{"compound": "the hcp Ru(0001) / about 5 Å of melt-quenched TaN / hcp Ru(0001) junction", "system": "the lowest in energy of 3 small samples, listed from the bottom up, close-packed rows parallel", "method": "DFT-PBEsol", "remark": "the same calculation in r2SCAN missed its lab check; a learned potential made the glass", "rigid work of separation (at the weakest rigid cut) [J/m²]": 4.47, "relaxed work of separation (at the weakest rigid cut) [J/m²]": 1.98, "rigid work of separation (between the lower Ru and the TaN) [J/m²]": 5.43, "rigid work of separation (between the TaN and the upper Ru) [J/m²]": 5.12}
{"compound": "w-GaN with 12.5% Ti and 4.17% compensating vacancies on the cation sublattice", "system": "zero external stress, random alloy modelled by one Ga40Ti6N48 SQS", "method": "DFT-r2SCAN", "remark": "the same calculation in r2SCAN+rVV10 missed its lab check", "optical permittivity perpendicular to c": 5.65, "optical permittivity along c": 5.80}